compound & space group & case & functional & average outward displacement of the defect's nearest neighbors [angstrom] & displacement d$_{max}$ of the most displaced host atom [angstrom] \\
\hline
BiAl2SbO8 & Cmmm, orthorhombic & neutral antimony-on-aluminum antisite defect, supercell of 24 atoms & r2SCAN & 0.029 & 0.105 \\
ordered MoS$_{1.5}$Se$_{0.5}$ & No. 160 & neutral missing Se atom (site 1 of 2), 36-site supercell & r²SCAN+D3(BJ) & -0.033 & 0.035 \\
InRu$_{3}$Zr$_{2}$ & No. 123 & neutral In-on-Ru antisite defect (next to 4 In, 6 Ru and 4 Zr), 24-site supercell & r2SCAN & 0.050 & 0.123 \\
LaPdAuSn2 & P-1 & neutral La-on-Pd antisite, 30-atom cell & r2SCAN & 0.194 & 0.927 \\